formula & symmetry & case & theory & remark & result \\
\hline
tetragonal Al$_3$Ti (titanium trialuminide) & I4/mmm, #139 & $\mathrm{Ti_{i}}$ defect, Ti-Al dumbbell on the Al site, approximately along ⟨001⟩, D0_22 structure & RPBE + dilute-defect thermodynamics with r2SCAN vibrations & not checked against measurements & log10 of the equilibrium concentration per lattice site at 400 °C (stoichiometric crystal) -30.7; log10 of the equilibrium concentration per lattice site at 400 °C (0.2 at.% excess Al) -35.4; log10 of the equilibrium concentration per lattice site at 400 °C (0.2 at.% excess Ti) -26.1 \\
W5Si3 & I4/mcm & W on Si's site paired with interstitial Si, lowest such form found & RPBE + dilute-defect thermodynamics with r2SCAN vibrations & not checked against measurements & log10 of the equilibrium concentration per lattice site at 400 °C (stoichiometric crystal) -31.8; log10 of the equilibrium concentration per lattice site at 400 °C (0.2 at.% excess Si) -33.0; log10 of the equilibrium concentration per lattice site at 400 °C (0.2 at.% excess W) -31.3 \\
LuSi & Cmcm & Lu on Si's site paired with interstitial Si, lowest such form found & r2SCAN + dilute-defect thermodynamics with r2SCAN vibrations & not checked against measurements & log10 of the equilibrium concentration per lattice site at 400 °C (stoichiometric crystal) -46.4; log10 of the equilibrium concentration per lattice site at 400 °C (0.2 at.% excess Lu) -33.7; log10 of the equilibrium concentration per lattice site at 400 °C (0.2 at.% excess Si) -54.9 \\